DFT results

## N₅Ti₄ (I4/m)
r2SCAN, for the best-conducting or the mean polarisation results
ħω_p of the lowest plasmon (most conductive polarisation or polarisation average): 1.21 eV

## AgAu₂K₂ (Immm)
r2SCAN+rVV10, for the best-conducting or the mean polarisation results
ħω_p of the lowest plasmon (most conductive polarisation or polarisation average): 6.58 eV

## AuLi₂Sn (F-43m)
r2SCAN, for the best-conducting or the mean polarisation results
ħω_p of the lowest plasmon (most conductive polarisation or polarisation average): 2.27 eV

## Y2NH2 (P-3m1)
r2SCAN+D4, for the best-conducting or the mean polarisation results
remark: above a zero of ε1 at 1.56 eV that is too damped to count
ħω_p of the lowest plasmon (most conductive polarisation or polarisation average): 13.84 eV

## CaLaO₂ (I4₁/amd)
r2SCAN, for the best-conducting or the mean polarisation results
ħω_p of the lowest plasmon (most conductive polarisation or polarisation average): 2.37 eV

## Mg₁₃N₆O₁₂Ti₅ (C2/m)
r2SCAN, for the best-conducting or the mean polarisation results
ħω_p of the lowest plasmon (most conductive polarisation or polarisation average): 1.81 eV

## PbLuMn2Te8 (Amm2)
r2SCAN+rVV10, for the best-conducting or the mean polarisation results
ħω_p of the lowest plasmon (most conductive polarisation or polarisation average): 1.94 eV

## AuCs₇ORb₂ (Cmcm), wavelength: 633, thickness: 10
r2SCAN, for the best-conducting or the mean polarisation results
ħω_p of the lowest plasmon (most conductive polarisation or polarisation average): 2.00 eV

## ordered Zr₀.₇₅Ti₀.₂₅N (R-3m)
r2SCAN, for the best-conducting or the mean polarisation results
ħω_p of the lowest plasmon (most conductive polarisation or polarisation average): 3.11 eV

## Au₁₅Cu₃₀K₁₄ (P4/mmm), wavelength: 633, thickness: 10
PBEsol, for the best-conducting or the mean polarisation results
remark: above a zero of ε1 at 1.36 eV that is too damped to count
ħω_p of the lowest plasmon (most conductive polarisation or polarisation average): 9.75 eV

## Al₂GeNa₂Sb (P4mm)
r2SCAN, for the best-conducting or the mean polarisation results
ħω_p of the lowest plasmon (most conductive polarisation or polarisation average): 1.69 eV

## Zr2Se2S (Fddd)
r2SCAN, for the best-conducting or the mean polarisation results
remark: above a zero of ε1 at 1.89 eV that is too damped to count
ħω_p of the lowest plasmon (most conductive polarisation or polarisation average): 19.44 eV

## Hf₈Li₃MgN₁₆Zr₄ (I4/mmm)
r2SCAN, for the best-conducting or the mean polarisation results
ħω_p of the lowest plasmon (most conductive polarisation or polarisation average): 1.95 eV

## Ca₃Li₂O₈Sc₄ (P-3m1)
r2SCAN, for the best-conducting or the mean polarisation results
remark: above a zero of ε1 at 0.31 eV that is too damped to count
ħω_p of the lowest plasmon (most conductive polarisation or polarisation average): 2.94 eV

## Y9Sn4Se10 (Cm)
r2SCAN, for the best-conducting or the mean polarisation results
remark: above a zero of ε1 at 1.64 eV that is too damped to count
ħω_p of the lowest plasmon (most conductive polarisation or polarisation average): 15.95 eV

## Dy₂PS (R-3m)
r2SCAN, for the best-conducting or the mean polarisation results
ħω_p of the lowest plasmon (most conductive polarisation or polarisation average): 1.87 eV

## Li2Cu5Zn5 (P3m1)
r2SCAN, for the best-conducting or the mean polarisation results
remark: above a zero of ε1 at 2.92 eV that is too damped to count
ħω_p of the lowest plasmon (most conductive polarisation or polarisation average): 12.89 eV

## H₇N₈W₄ (R3m)
r2SCAN, for the best-conducting or the mean polarisation results
remark: above a zero of ε1 at 0.72 eV that is too damped to count
ħω_p of the lowest plasmon (most conductive polarisation or polarisation average): 5.66 eV

## Ca₂SbSe₇Y₆ (P6₃/mmc)
r2SCAN, for the best-conducting or the mean polarisation results
remark: above a zero of ε1 at 1.94 eV that is too damped to count
ħω_p of the lowest plasmon (most conductive polarisation or polarisation average): 16.14 eV

## Bi₁₇Te₂ (R-3m)
r2SCAN+rVV10, for the best-conducting or the mean polarisation results
remark: above a zero of ε1 at 0.52 eV that is too damped to count
ħω_p of the lowest plasmon (most conductive polarisation or polarisation average): 13.85 eV

## Zr2NTe2 (P-3m1)
r2SCAN, for the best-conducting or the mean polarisation results
remark: above a zero of ε1 at 2.32 eV that is too damped to count
ħω_p of the lowest plasmon (most conductive polarisation or polarisation average): 17.59 eV

## AlTiN2 (P4/nmm)
r2SCAN+rVV10, for the best-conducting or the mean polarisation results
ħω_p of the lowest plasmon (most conductive polarisation or polarisation average): 2.26 eV

## LiMgN₆Nb₃Zn (C2)
r2SCAN, for the best-conducting or the mean polarisation results
ħω_p of the lowest plasmon (most conductive polarisation or polarisation average): 1.44 eV

## NaThS2 (R-3m)
r2SCAN+rVV10, for the best-conducting or the mean polarisation results
remark: above a zero of ε1 at 1.58 eV that is too damped to count
ħω_p of the lowest plasmon (most conductive polarisation or polarisation average): 16.08 eV